formula & space group & system & functional & remark & result \\
\hline
Cs4HFI2 & Cmmm & - & PBE & doubtful & hole conductivity effective mass (directional harmonic mean) 5.696 mₑ \\
MoWSi4 & P4/mmm & - & PBEsol & - & mean atomic volume 13.3 Å3/atom \\
WHfO4 & F222 & - & PBE & - & mean atomic volume 12.8 Å3/atom \\
chalcopyrite SnMgAs2 & I-42d & Ga_Mg defect, site fraction 1/8 & r2SCAN & - & lattice constant a 6.123 Å; unit-cell edge length c 11.77 Å; average nearest-neighbor distance at the 4-coordinate dopant site 2.497 Å; atomic volume change ΔΩ/Ω_0 -0.233 % \\